- rutile TiO2, Tc_Ti defect, charge 0, spin 3/2, about D2h symmetry: HSE06 total net spin on oxygen atoms 0.51 electrons, total net spin on technetium atoms 2.34 electrons, total net spin on titanium atoms 0.15 electrons
- monoclinic ZrO2 in P21/c, Rh on Zr's site, charge -2, spin 1/2, about C1 symmetry: PBEsol on HSE06 geometries (remark: this charge is never the stable one) total net spin on oxygen atoms 0.21 electrons, total net spin on rhodium atoms 0.74 electrons, total net spin on zirconium atoms 0.04 electrons